cubic CoSbSe [#198] by HSE06 -> computed smallest direct band-gap energy E_g,dir 1.33 eV
KLiMgTe2 [I-4m2] by HSE06 -> computed smallest direct band-gap energy E_g,dir 3.15 eV
ZnS [P63/mmc] by HSE06 -> computed smallest direct band-gap energy E_g,dir 2.67 eV; vs observed: ZnS (zincblende, F-43m): band gap 3.54 eV (300 K, direct)
monoclinic Cu2HgIn2S5 [#8] by r2SCANh -> computed smallest direct band-gap energy E_g,dir 0.62 eV, theoretical density 5.40 g cm⁻³, decomposition energy ΔE_d (compound minus competing phases) 14 meV atom⁻¹
cubic La2O7Pb2 [#227] by HSE06 -> computed smallest direct band-gap energy E_g,dir 2.14 eV, bandgap calculated with spin–orbit coupling (SOC) 2.10 eV
Bi3AsTe6 [R3m] by HSE06+D3 -> computed smallest direct band-gap energy E_g,dir 0.45 eV, bandgap calculated with spin–orbit coupling (SOC) 0.00 eV, theoretical density 7.95 g cm⁻³, decomposition energy ΔE_d (compound minus competing phases) 19 meV atom⁻¹
trigonal BrSbSi3 [#156] by HSE06 -> computed smallest direct band-gap energy E_g,dir 1.90 eV
hexagonal GaIn3Te4 [#194] by r2SCAN+rVV10 -> computed smallest direct band-gap energy E_g,dir 0.70 eV
alpha-HgI2 [P42/nmc] by HSE06+D3 -> computed smallest direct band-gap energy E_g,dir 2.05 eV, bandgap calculated with spin–orbit coupling (SOC) 1.70 eV, theoretical density 6.52 g cm⁻³, decomposition energy ΔE_d (compound minus competing phases) -73 meV atom⁻¹; vs observed: band gap 2.1 eV (tetragonal (red), single crystal), density 6270 kg/m³
orthorhombic Ag2S4SiSr [#23] by HSE06 -> computed smallest direct band-gap energy E_g,dir 2.09 eV
tetragonal O8VYZr2 [#121] by HSE06 -> computed smallest direct band-gap energy E_g,dir 4.00 eV
Ba2MoO5 [Pnma] by HSE06 -> computed smallest direct band-gap energy E_g,dir 3.52 eV